Relaxed structures from a DFT study of Na on Zn's site at the Te core of the 30° Shockley partial in ZnTe (F-43m)

They can include metastable forms and reference structures, such as a clean host or a free molecule. Learned potentials proposed many of the starting structures, and made any amorphous part.

The defect in the dipole's cell (NaTe288Zn287, net moment 1 μB), relaxed in r2SCAN:
576
Lattice="23.1802 -21.2111 1.0321 21.8721 21.2111 -1.1864 0 0 17.2967" pbc="T T T"
Zn 14.385 10.998 -0.458
Zn 29.387 11.068 -0.523
Te 14.416 13.671 -0.451
Te 29.386 13.691 -0.482
Te 16.919 6.575 -0.389
Zn 19.405 7.462 -0.352
Zn 26.924 7.528 -0.409
Te 19.409 10.122 -0.384
Te 26.906 10.162 -0.429
Zn 21.902 11.014 -0.378
Te 21.922 13.665 -0.355
Zn 16.929 14.534 -0.371
Zn 24.419 14.565 -0.383
Zn 24.521 3.98 -0.259
Te 24.453 6.62 -0.347
Te 24.463 17.21 -0.311
Zn 19.504 18.089 -0.269
Te 22.061 3.077 -0.233
Zn 22.24 0.438 -0.061
Zn 29.675 0.51 -0.063
Te 19.781 -0.46 -0.033
Te 27.249 -0.452 -0.045
Zn 14.726 0.461 0.034
Te 24.948 -3.977 0.131
Zn 19.911 -3.098 0.126
Te 17.443 -4.003 0.196
Zn 27.438 -3.104 0.156
Te 32.583 -3.905 0.278
Te 15.018 -7.531 0.364
Zn 32.566 -6.602 0.368
Zn 12.484 -3.156 0.489
Zn 10.014 -6.66 0.605
Zn 35.123 -3.139 0.646
Te 10.003 -4.044 0.692
Te 40.166 -4.016 0.738
Zn 5.092 -3.091 0.821
Te 12.442 -0.586 0.851
Te 42.816 -0.464 0.894
Te 5.193 -0.442 0.94
Te 35.361 -0.447 0.94
Zn 10.004 0.425 0.964
Zn 40.358 0.449 0.952
Zn 2.735 0.46 1.018
Te 40.543 3.092 1.174
Te 10.23 2.993 1.271
Zn 5.47 3.979 1.254
Zn 35.689 4.101 1.329
Te 35.676 6.708 1.405
Zn 8.097 7.481 1.444
Zn 33.172 0.736 1.543
Te 33.181 3.293 1.598
Te 13.121 6.681 1.616
Zn 30.651 7.584 1.612
Te 30.647 10.2 1.623
Te 28.192 6.651 1.748
Zn 15.609 7.47 1.739
Te 15.66 10.141 1.713
Zn 25.647 11.037 1.741
Zn 28.145 14.572 1.699
Zn 28.229 4.022 1.826
Te 20.697 6.602 1.819
Zn 23.178 7.494 1.811
Te 23.161 10.139 1.783
Zn 18.154 11.009 1.773
Te 18.179 13.666 1.792
Te 25.654 13.675 1.769
Zn 20.681 14.549 1.813
Te 18.294 3.064 1.885
Te 25.79 3.087 1.912
Zn 20.762 3.952 1.907
Te 20.731 17.2 1.885
Zn 23.237 18.106 1.865
Na 12.948 3.738 1.991
Te 23.514 -0.453 2.119
Te 30.973 -0.435 2.126
Zn 18.535 0.43 2.127
Zn 25.971 0.45 2.095
Te 16.103 -0.494 2.187
Te 26.116 -18.104 2.262
Zn 21.176 -17.212 2.301
Te 21.184 -3.983 2.295
Te 28.738 -3.966 2.343
Zn 23.663 -3.097 2.276
Te 21.249 -14.569 2.384
Te 28.743 -14.574 2.375
Zn 23.756 -13.681 2.359
Te 23.777 -11.031 2.392
Zn 26.284 -10.157 2.405
Zn 18.788 -10.148 2.436
Te 18.761 -7.514 2.425
Te 26.274 -7.498 2.381
Zn 21.247 -6.624 2.371
Zn 28.778 -6.635 2.43
Zn 16.194 -3.12 2.366
Zn 31.243 -3.114 2.391
Zn 16.31 -13.652 2.475
Te 31.295 -11.051 2.486
Te 16.293 -11.029 2.516
Zn 33.807 -10.182 2.597
Te 33.82 -7.494 2.554
Zn 13.787 -6.729 2.569
Te 13.771 -4.131 2.566
Zn 11.278 -10.16 2.685
Te 11.274 -7.546 2.736
Zn 36.343 -6.671 2.739
Te 36.394 -3.995 2.811
Zn 8.792 -3.132 2.895
Zn 38.931 -3.132 2.905
Te 6.292 -4.011 2.963
Te 8.824 -0.508 3.102
Te 39.09 -0.467 3.099
Zn 6.406 0.446 3.145
Zn 44.068 0.45 3.069
Zn 36.663 0.506 3.126
Te 1.476 -0.451 3.166
Te 6.657 3.086 3.441
Zn 39.349 4.013 3.351
Te 36.844 3.126 3.464
Zn 9.222 3.889 3.511
Te 9.345 6.574 3.608
Zn 34.426 7.576 3.591
Zn 31.885 4.132 3.78
Te 31.922 6.734 3.758
Zn 11.878 7.472 3.751
Te 11.864 10.155 3.761
Zn 29.386 11.065 3.801
Te 29.388 13.686 3.842
Te 16.926 6.573 3.917
Zn 26.924 7.527 3.915
Te 19.41 10.123 3.939
Te 26.905 10.16 3.895
Zn 14.383 10.989 3.862
Zn 21.902 11.012 3.948
Te 14.414 13.664 3.877
Zn 24.413 14.56 3.943
Te 29.492 3.126 3.994
Te 24.454 6.62 3.975
Zn 19.409 7.465 3.97
Te 21.918 13.662 3.97
Zn 16.926 14.53 3.955
Te 24.45 17.202 4.013
Te 14.708 2.893 4.148
Te 22.062 3.08 4.089
Zn 17.086 3.913 4.093
Zn 24.522 3.98 4.062
Zn 19.502 18.088 4.058
Te 19.805 -0.464 4.301
Te 27.246 -0.45 4.279
Zn 22.257 0.442 4.272
Zn 29.673 0.509 4.261
Zn 24.901 -17.213 4.439
Te 12.476 -0.645 4.378
Zn 14.913 0.323 4.419
Te 22.386 -18.113 4.454
Te 24.99 -14.563 4.517
Zn 27.512 -13.696 4.543
Te 22.506 -7.503 4.537
Zn 25.001 -6.627 4.532
Te 17.459 -4.01 4.53
Te 24.944 -3.975 4.453
Zn 19.923 -3.102 4.456
Zn 27.434 -3.102 4.479
Te 17.519 -14.564 4.624
Zn 20.021 -13.676 4.555
Te 20.028 -11.035 4.593
Te 27.537 -11.033 4.571
Zn 30.055 -10.176 4.645
Zn 22.526 -10.15 4.554
Te 30.057 -7.496 4.607
Zn 17.508 -6.64 4.596
Te 32.581 -3.909 4.603
Zn 15.049 -10.182 4.706
Te 15.036 -7.567 4.725
Zn 32.563 -6.607 4.694
Zn 12.514 -3.216 4.725
Te 12.539 -11.019 4.831
Zn 10.021 -6.673 4.921
Te 10.024 -4.066 5.001
Zn 35.121 -3.141 4.971
Te 40.164 -4.019 5.064
Zn 5.078 -3.104 5.148
Te 42.815 -0.465 5.223
Te 5.144 -0.461 5.272
Te 35.36 -0.45 5.265
Zn 10.174 0.35 5.301
Zn 40.357 0.449 5.278
Zn 2.707 0.46 5.35
Te 40.539 3.093 5.499
Zn 5.469 3.974 5.616
Te 10.617 2.993 5.657
Zn 35.688 4.099 5.654
Te 35.675 6.706 5.731
Zn 8.118 7.435 5.78
Zn 33.171 0.734 5.867
Te 33.18 3.292 5.923
Zn 30.652 7.588 5.937
Te 30.65 10.204 5.949
Te 13.128 6.505 5.952
Te 15.637 10.09 6.033
Zn 28.149 14.581 6.02
Zn 13.22 3.793 6.069
Te 20.708 6.606 6.142
Te 28.194 6.654 6.073
Zn 15.627 7.41 6.06
Zn 23.187 7.499 6.135
Te 23.166 10.143 6.108
Zn 18.137 10.981 6.094
Zn 25.651 11.04 6.065
Te 18.169 13.645 6.117
Te 25.658 13.677 6.092
Zn 20.672 14.538 6.137
Te 25.791 3.09 6.237
Zn 28.23 4.025 6.15
Te 20.727 17.191 6.21
Zn 23.233 18.1 6.192
Te 18.376 3.056 6.271
Zn 20.829 3.96 6.264
Zn 25.977 0.454 6.423
Te 23.522 -0.452 6.452
Te 30.972 -0.435 6.45
Zn 18.557 0.418 6.457
Te 26.114 -18.106 6.602
Zn 21.172 -17.212 6.627
Te 21.189 -3.983 6.628
Zn 23.668 -3.097 6.603
Te 16.134 -0.54 6.581
Te 21.245 -14.568 6.708
Te 28.748 -14.58 6.709
Zn 23.752 -13.679 6.682
Te 23.772 -11.028 6.715
Zn 26.278 -10.154 6.724
Te 26.27 -7.496 6.702
Zn 21.248 -6.624 6.7
Zn 28.774 -6.632 6.749
Te 28.735 -3.964 6.665
Zn 16.205 -3.162 6.708
Zn 31.242 -3.114 6.714
Zn 16.311 -13.659 6.807
Te 31.299 -11.084 6.817
Zn 18.789 -10.147 6.764
Te 18.763 -7.513 6.759
Te 16.298 -11.038 6.859
Zn 33.796 -10.177 6.931
Te 33.816 -7.495 6.883
Zn 13.771 -6.682 6.887
Te 13.749 -4.076 6.88
Zn 11.28 -10.147 7.013
Te 11.27 -7.532 7.069
Zn 36.341 -6.674 7.064
Te 36.392 -3.998 7.136
Zn 8.787 -3.055 7.149
Zn 38.929 -3.134 7.23
Te 6.304 -4.007 7.279
Te 8.922 -0.488 7.419
Te 39.089 -0.469 7.425
Zn 6.512 0.396 7.387
Zn 44.065 0.448 7.401
Te 1.47 -0.456 7.503
Zn 36.662 0.505 7.451
Te 6.766 3.058 7.735
Zn 39.346 4.012 7.677
Te 36.841 3.125 7.789
Zn 9.373 3.778 7.862
Zn 34.427 7.581 7.916
Te 9.365 6.501 7.951
Zn 31.887 4.135 8.104
Te 31.924 6.737 8.083
Zn 11.872 7.41 8.088
Te 11.874 10.104 8.063
Zn 29.392 11.076 8.125
Te 16.93 6.578 8.249
Zn 26.929 7.533 8.24
Te 26.911 10.167 8.22
Zn 14.383 10.975 8.182
Te 14.411 13.65 8.198
Te 29.396 13.699 8.164
Te 14.517 2.998 8.315
Te 29.494 3.129 8.319
Te 24.459 6.624 8.302
Zn 19.422 7.465 8.293
Te 19.409 10.122 8.262
Zn 21.903 11.015 8.27
Te 21.922 13.665 8.293
Zn 16.924 14.523 8.278
Zn 24.42 14.566 8.264
Te 24.467 17.21 8.335
Te 22.09 3.077 8.439
Zn 16.991 3.918 8.357
Zn 24.545 3.985 8.399
Zn 19.501 18.083 8.382
Te 12.375 -0.572 8.505
Te 19.808 -0.465 8.644
Te 27.248 -0.449 8.607
Zn 22.264 0.436 8.606
Zn 29.675 0.512 8.586
Zn 14.768 0.343 8.683
Te 22.381 -18.114 8.78
Zn 24.892 -17.211 8.764
Te 24.986 -14.56 8.838
Te 24.946 -3.974 8.78
Zn 19.927 -3.104 8.788
Zn 27.436 -3.1 8.803
Zn 20.019 -13.675 8.88
Zn 27.504 -13.683 8.859
Te 20.028 -11.035 8.92
Te 27.531 -11.023 8.89
Zn 22.525 -10.148 8.879
Te 22.507 -7.502 8.864
Te 30.055 -7.49 8.924
Zn 17.507 -6.643 8.933
Zn 25.001 -6.625 8.856
Te 17.461 -4.014 8.879
Te 32.58 -3.907 8.927
Te 17.519 -14.566 8.956
Zn 15.044 -10.157 9.032
Zn 30.049 -10.167 8.952
Te 15.023 -7.536 9.047
Zn 32.561 -6.603 9.019
Zn 12.49 -3.094 9.04
Te 12.541 -11.014 9.155
Zn 10.018 -6.617 9.247
Te 10.005 -4.008 9.305
Zn 35.121 -3.142 9.295
Te 40.162 -4.025 9.388
Zn 5.096 -3.084 9.457
Te 35.361 -0.45 9.59
Te 42.813 -0.469 9.551
Te 5.202 -0.437 9.563
Zn 40.355 0.445 9.604
Zn 2.748 0.46 9.661
Te 40.535 3.088 9.823
Zn 5.513 3.981 9.873
Zn 35.69 4.103 9.979
Te 10.688 2.986 10.13
Te 35.676 6.711 10.056
Zn 8.106 7.469 10.066
Zn 33.174 0.738 10.192
Te 33.182 3.295 10.248
Te 13.148 6.575 10.296
Zn 30.655 7.594 10.261
Te 30.653 10.211 10.272
Zn 28.156 14.591 10.338
Zn 13.179 3.904 10.375
Te 28.197 6.657 10.398
Zn 15.654 7.444 10.396
Te 15.648 10.114 10.361
Te 23.166 10.144 10.431
Zn 18.149 10.993 10.42
Zn 25.653 11.046 10.388
Te 18.175 13.653 10.441
Te 25.663 13.685 10.416
Zn 28.24 4.027 10.478
Te 20.703 6.606 10.469
Zn 23.186 7.499 10.46
Zn 20.679 14.544 10.461
Te 20.735 17.196 10.533
Zn 23.243 18.105 10.51
Zn 11.159 0.332 10.588
Te 18.304 3.067 10.55
Te 25.803 3.089 10.569
Zn 20.779 3.959 10.567
Te 23.52 -0.455 10.787
Te 30.974 -0.431 10.774
Zn 18.521 0.429 10.777
Zn 25.977 0.452 10.752
Te 26.148 -18.101 10.903
Zn 21.163 -17.211 10.947
Zn 23.67 -3.099 10.932
Te 16.073 -0.477 10.858
Te 21.245 -14.569 11.031
Te 28.748 -14.569 11.013
Zn 23.75 -13.675 11.002
Te 23.773 -11.026 11.037
Zn 26.276 -10.148 11.045
Te 26.271 -7.492 11.025
Zn 21.25 -6.625 11.028
Te 21.19 -3.983 10.96
Te 28.737 -3.961 10.988
Zn 16.183 -3.108 11.024
Zn 31.242 -3.108 11.037
Zn 16.308 -13.645 11.133
Te 31.297 -11.062 11.121
Zn 18.789 -10.148 11.093
Te 18.763 -7.514 11.091
Zn 28.774 -6.629 11.068
Te 16.292 -11.02 11.186
Zn 33.809 -10.199 11.237
Te 33.821 -7.509 11.198
Zn 13.764 -6.642 11.211
Te 13.725 -4.024 11.183
Zn 11.281 -10.136 11.333
Te 11.271 -7.517 11.381
Zn 36.342 -6.679 11.385
Te 36.393 -4.002 11.458
Zn 8.809 -3.082 11.507
Te 6.311 -3.988 11.6
Zn 38.929 -3.137 11.554
Te 8.866 -0.45 11.729
Zn 44.08 0.447 11.718
Zn 6.437 0.503 11.72
Te 1.492 -0.45 11.815
Te 39.088 -0.472 11.75
Zn 36.663 0.505 11.775
Te 6.754 3.129 12.045
Zn 39.348 4.011 12.001
Te 36.844 3.125 12.113
Zn 9.347 3.953 12.18
Zn 34.429 7.589 12.239
Te 9.342 6.619 12.257
Zn 31.891 4.139 12.43
Te 31.927 6.742 12.407
Zn 11.876 7.444 12.441
Te 11.877 10.131 12.392
Zn 29.391 11.077 12.448
Te 26.91 10.167 12.543
Zn 14.388 10.987 12.516
Te 14.416 13.66 12.523
Te 29.393 13.703 12.487
Te 14.51 3.06 12.578
Te 29.499 3.13 12.647
Te 16.932 6.595 12.584
Te 24.456 6.622 12.625
Zn 19.425 7.473 12.625
Zn 26.927 7.532 12.563
Te 19.412 10.128 12.589
Zn 21.906 11.019 12.595
Te 21.925 13.668 12.618
Zn 16.929 14.528 12.604
Zn 24.422 14.57 12.588
Te 22.065 3.077 12.741
Zn 17.001 3.94 12.685
Zn 24.526 3.982 12.714
Te 24.469 17.215 12.659
Zn 19.506 18.086 12.705
Te 27.253 -0.45 12.931
Zn 22.234 0.437 12.927
Zn 29.679 0.513 12.912
Te 12.379 -0.481 12.957
Te 19.769 -0.458 12.966
Zn 14.813 0.449 12.994
Te 22.382 -18.114 13.091
Zn 24.892 -17.209 13.054
Te 24.951 -3.976 13.106
Zn 19.913 -3.096 13.109
Zn 27.44 -3.102 13.129
Te 24.987 -14.559 13.154
Zn 20.023 -13.678 13.205
Zn 27.504 -13.679 13.171
Te 20.033 -11.038 13.244
Te 27.532 -11.02 13.208
Zn 22.53 -10.151 13.205
Te 22.512 -7.505 13.189
Te 30.055 -7.482 13.243
Zn 25.006 -6.628 13.183
Te 17.44 -3.995 13.189
Te 32.582 -3.904 13.246
Te 17.522 -14.566 13.274
Zn 30.046 -10.157 13.266
Zn 17.498 -6.627 13.25
Zn 32.563 -6.599 13.329
Zn 12.459 -3.083 13.325
Zn 15.037 -10.128 13.358
Te 15.007 -7.5 13.377
Te 12.54 -11.004 13.477
Zn 10.023 -6.645 13.565
Te 10.009 -4.024 13.639
Zn 35.122 -3.14 13.616
Te 40.167 -4.021 13.712
Zn 5.098 -3.081 13.778
Te 42.821 -0.466 13.869
Te 5.211 -0.431 13.895
Te 35.36 -0.449 13.912
Zn 40.361 0.447 13.925
Zn 2.747 0.459 13.987
Zn 10.118 0.457 13.965
Te 40.544 3.09 14.145
Zn 5.437 4.003 14.17
Zn 35.691 4.102 14.302
Te 10.55 3.065 14.373
Te 35.678 6.71 14.377
Zn 8.085 7.515 14.403
Zn 33.173 0.737 14.516
Te 33.184 3.295 14.573
Te 13.114 6.536 14.626
Zn 30.654 7.594 14.584
Te 30.653 10.213 14.596
Zn 13.167 3.824 14.706
Te 28.195 6.657 14.721
Zn 15.621 7.423 14.735
Te 15.638 10.101 14.689
Zn 18.14 10.986 14.749
Zn 25.652 11.042 14.713
Te 25.66 13.682 14.74
Zn 28.152 14.583 14.667
Zn 28.231 4.027 14.8
Te 20.702 6.604 14.795
Zn 23.183 7.497 14.785
Te 23.165 10.142 14.755
Te 18.173 13.649 14.766
Zn 20.677 14.542 14.785
Zn 23.242 18.104 14.836
Te 18.31 3.066 14.861
Te 25.792 3.089 14.886
Zn 20.781 3.954 14.884
Te 20.734 17.195 14.857
Te 23.518 -0.455 15.096
Te 30.976 -0.435 15.1
Zn 18.47 0.429 15.108
Zn 25.975 0.452 15.07
Te 26.103 -18.1 15.211
Te 16.008 -0.48 15.189
Zn 21.177 -17.214 15.269
Te 28.736 -14.554 15.334
Zn 23.757 -13.681 15.326
Zn 21.251 -6.625 15.347
Te 21.188 -3.983 15.273
Te 28.74 -3.964 15.314
Zn 16.166 -3.108 15.341
Zn 23.667 -3.099 15.252
Te 21.25 -14.571 15.355
Zn 16.311 -13.651 15.449
Te 23.779 -11.031 15.363
Te 31.289 -11.026 15.444
Zn 26.284 -10.155 15.374
Zn 18.792 -10.146 15.411
Te 18.764 -7.512 15.401
Te 26.276 -7.497 15.352
Zn 28.779 -6.633 15.396
Zn 31.246 -3.114 15.362
Te 16.297 -11.027 15.491
Te 33.819 -7.478 15.516
Zn 13.742 -6.586 15.542
Te 13.677 -3.952 15.528
Zn 33.799 -10.156 15.553
Zn 11.283 -10.136 15.658
Te 11.267 -7.514 15.711
Zn 36.345 -6.667 15.709
Te 36.395 -3.992 15.782
Zn 8.807 -3.139 15.845
Te 6.3 -3.995 15.928
Zn 38.932 -3.131 15.876
Zn 44.078 0.449 16.042
Te 1.49 -0.451 16.138
Te 8.884 -0.504 16.053
Te 39.09 -0.466 16.07
Zn 6.445 0.463 16.081
Zn 36.663 0.507 16.097
Te 6.629 3.108 16.33
Zn 39.352 4.012 16.323
Te 36.846 3.127 16.436
Zn 9.149 3.976 16.431
Te 9.327 6.636 16.564
Zn 34.428 7.58 16.561
Te 31.924 6.737 16.73
Te 11.864 10.174 16.695
Zn 31.886 4.135 16.753
Zn 11.869 7.498 16.758
Te 14.485 3.029 16.874
Te 29.493 3.127 16.967
Zn 16.94 3.9 16.971
Te 22.387 -18.113 17.422
Zn 24.9 -17.211 17.398
Te 24.989 -14.562 17.485
Zn 20.025 -13.678 17.527
Zn 27.507 -13.687 17.509
Te 27.536 -11.025 17.541
Zn 22.531 -10.152 17.527
Te 22.511 -7.505 17.51
Zn 25.006 -6.629 17.507
Te 17.523 -14.565 17.595
Te 20.032 -11.037 17.565
Zn 30.05 -10.158 17.61
Te 30.057 -7.483 17.576
Zn 17.502 -6.634 17.565
Zn 15.042 -10.154 17.66
Te 12.54 -11.015 17.797
